We ran r2SCAN+rVV10 on trigonal potassium indium gallium bromide KInGa₂Br₈ (P3̄, No. 147) and found that its electron eff. mass (ab plane) is 0.49 m₀ and its electron effective mass along c is 0.45 m₀.
We ran r2SCAN on K2Zn3S4 (Ibam) and found that its electron effective mass me* along the a direction is 0.28 m₀, its electron effective mass along b is 0.29 m₀ and its electron effective mass along c is 0.30 m₀.
We ran r2SCAN on monoclinic Na₂ZrSiO₅ (P2₁/c, No. 14) and found that its electron effective mass me* at 9° from c is 0.75 m₀, its electron effective mass along b is 0.80 m₀ and its mn* at 9° to the bc-plane normal is 0.88 m₀.
We ran r2SCAN+rVV10 on orthorhombic BrF₃ (Cmc2₁, No. 36) and found that its electron effective mass along c is 1.5 m₀, its electron effective mass along b is 2.4 m₀ and its electron effective mass me* along the a direction is 4.3 m₀.
We ran r2SCAN+rVV10 on monoclinic potassium aluminum selenide K₃AlSe₃ (P2₁/c, No. 14) and found that its electron effective mass at 13° from the a axis is 0.31 m₀ and its electron effective mass perpendicular to that direction is 0.29 m₀.
We ran r2SCAN+U on Ni3OF5 (Amm2) and found that its electron effective mass along b is 15 m₀ and its electron effective mass along c is 20 m₀.
When monoclinic GeAsSe (C2/m, No. 12) is calculated with r2SCAN+rVV10, the electron effective mass along b is 0.32 m₀, the electron effective mass along a direction 19° from the reciprocal axis c* is 0.35 m₀ and the electron effective mass at 19° from the a axis is 1.3 m₀.
When triclinic C₄H₁₄CaN₂O₇ (P1̄, No. 2) is calculated with r2SCAN+rVV10, the electron effective mass at 7° from the a axis is 1.6 m₀, the me* at 17° from the (010) plane normal is 11 m₀ and the electron effective mass along a direction 8° from the reciprocal axis c* is 20 m₀.